Calculations on S at the Σ19 (331)[1-10] symmetric tilt grain boundary in fcc Cu (interstitial, 0.9 solute atoms per nm²) with LAK + Landauer transport (remark: the same calculation in r2SCAN missed its lab check on pure metals' clean boundaries; may not be converged) yield a solute-induced increase in specific grain boundary resistance of 0.096 fΩ m², an ASR (area-specific resistance) of 0.360 fΩ m², a ⟨R⟩, average electron reflection probability of 29.3 % and a Landauer conductance per unit area of 0.8146 ×10¹⁵ S/m².
Calculations on Si at the Σ11 (113)[1-10] symmetric tilt grain boundary in bcc Mo (substituting for Mo, 3.04 solute atoms per nm²) with PBEsol + Landauer transport (remark: the same calculation in r2SCAN missed its lab check on pure metals' clean boundaries; may not be converged) yield a solute-induced increase in specific grain boundary resistance of 0.25 fΩ m², an ASR (area-specific resistance) of 1.07 fΩ m², a ⟨R⟩, average electron reflection probability of 57.3 % and a Landauer conductance per unit area of 0.5374 ×10¹⁵ S/m².
Calculations on Al at the symmetric tilt GB in hcp Ru with boundary plane (11-23) and tilt axis [1-100] (substituting for Ru, 3.63 solute atoms per nm²) with r2SCAN + Landauer transport (remark: this method missed its lab check on pure metals' clean boundaries; may not be converged) yield a solute-induced increase in specific grain boundary resistance of 0.016 fΩ m², an ASR (area-specific resistance) of 0.665 fΩ m², a ⟨R⟩, average electron reflection probability of 53.7 % and a Landauer conductance per unit area of 0.8070 ×10¹⁵ S/m².